C9H14O4S (space group P-1) by r2SCAN+rVV10 → number of electrons in occupied 2p states per C atom 2.9, band center ε_2p − E_VBM of occupied C states -4.66 eV, number of electrons in occupied 1s states per H atom 0.7, band center ε_1s − E_VBM of occupied H states -5.23 eV, number of electrons in occupied 2p states per O atom 4.6, band center ε_2p − E_VBM of occupied O states -3.86 eV
Sc2NiZnC (space group P4/mmm, tetragonal) by r²SCAN → number of electrons in occupied 3d states per Sc atom 2.0, scandium 3d band centre (filled states only, Fermi level at zero) -2.23 eV, number of electrons in occupied 3d states per Ni atom 8.7, nickel 3d band centre (filled states only, Fermi level at zero) -2.52 eV, number of electrons in occupied 3d states per Zn atom 9.9, zinc 3d band centre (filled states only, Fermi level at zero) -7.41 eV